Simulation summary

## Ti2ZnN (P63/mmc), calculated at 600 K
DFT (r2SCAN) results
remark: metallic, and in good metals electrons carry most of the heat; by r2SCAN, their part is 21 W/(m K) at 300 K; the lattice part leaves out scattering by electrons, so may be too high
lattice thermal conductivity (a): 4.8 W/(m K)
lattice thermal conductivity (b): 4.8 W/(m K)
lattice thermal conductivity (c): 3.6 W/(m K)

## V8N (P42/mnm), calculated at 600 K
DFT (r2SCAN) results
remark: metallic, and in good metals electrons carry most of the heat; the lattice part leaves out scattering by electrons, so may be too high
lattice thermal conductivity: 19 W/(m K)
isotopically pure lattice thermal conductivity: 19 W/(m K)
lattice thermal conductivity in 100 nm grains: 14 W/(m K)
lattice thermal diffusivity: 5.9 mm²/s
isochoric heat capacity: 3.20 MJ/(m³ K)
heat capacity weighted anharmonic linewidth percent of frequency: 0.65

## Mg3Ga2Se6 (R3), calculated at 300 K
r²SCAN+rVV10 results
lattice thermal conductivity (a): 4.1 W/(m K)
lattice thermal conductivity (b): 4.1 W/(m K)
lattice thermal conductivity (c): 4.5 W/(m K)

## molysite (FeCl3) (R-3), at 600 K
r²SCAN+U+rVV10 results
lattice thermal conductivity (a): 2.2 W/(m K)
lattice thermal conductivity (b): 2.2 W/(m K)

## Ba3Ho2Cu2PtO10 (C2/m), calculated at 300 K
DFT (r2SCAN) results
lattice thermal conductivity: 3.9 W/(m K)
isotopically pure lattice thermal conductivity: 3.9 W/(m K)
lattice thermal conductivity in 100 nm grains: 2.7 W/(m K)
lattice thermal diffusivity: 1.6 mm²/s
isochoric heat capacity: 2.42 MJ/(m³ K)
heat capacity weighted anharmonic linewidth percent of frequency: 2.2

## NiGa2Se4 (P-3m1), calculated at 600 K
r²SCAN+rVV10 results
lattice thermal conductivity: 4.8 W/(m K)
isotopically pure lattice thermal conductivity: 4.9 W/(m K)
lattice thermal conductivity in 100 nm grains: 3.4 W/(m K)
lattice thermal diffusivity: 2.7 mm²/s
isochoric heat capacity: 1.81 MJ/(m³ K)
heat capacity weighted anharmonic linewidth percent of frequency: 2.2

## V2Co2GaSb (I-42d), calculated at 300 K
DFT (r2SCAN) results
lattice thermal conductivity (a): 16 W/(m K)
lattice thermal conductivity (b): 16 W/(m K)
lattice thermal conductivity (c): 14 W/(m K)

## InCrF4 (C2/m), at 300 K
r²SCAN+U+rVV10 results
lattice thermal conductivity (a): 1.8 W/(m K)
lattice thermal conductivity (b): 3.5 W/(m K)
lattice thermal conductivity (c): 0.61 W/(m K)

## Ca3GeN3 (R-3), at 300 K
DFT (r2SCAN) results
lattice thermal conductivity (a): 7.1 W/(m K)
lattice thermal conductivity (b): 7.1 W/(m K)
lattice thermal conductivity (c): 6.4 W/(m K)

## Li3P7 (P212121), calculated at 300 K
DFT (r2SCAN) results
lattice thermal conductivity (a): 0.92 W/(m K)
lattice thermal conductivity (b): 0.86 W/(m K)
lattice thermal conductivity (c): 0.78 W/(m K)

## MgMnGa2O6 (R3), calculated at 600 K
r²SCAN+U results
lattice thermal conductivity: 5.5 W/(m K)
isotopically pure lattice thermal conductivity: 5.6 W/(m K)
lattice thermal conductivity in 100 nm grains: 4.0 W/(m K)
lattice thermal diffusivity: 1.4 mm²/s
isochoric heat capacity: 3.93 MJ/(m³ K)
heat capacity weighted anharmonic linewidth percent of frequency: 3.3

## LiMgN (Pnma), at 600 K
DFT (r2SCAN) results
lattice thermal conductivity (a): 4.6 W/(m K)
lattice thermal conductivity (b): 5.0 W/(m K)
lattice thermal conductivity (c): 4.9 W/(m K)